Simulation summary

mono-F-terminated Ge(100)-(2×1) (one F bonded to each dimer atom), etch step (*Ge)2(*GeF)GeF + Cl(g) → (*Ge)2GeClF + *GeF• (Cl• breaking the Ge-Ge dimer bond), in-plane supercell area: 1.28 nm2 / HSE06-D3(BJ)//r²SCAN+rVV10 with a ωB97M-V cluster correction (remark: not checked against measurements; without the halogen atom's spin-orbit coupling) / reaction energy from the separated reactants to the product -2.46 eV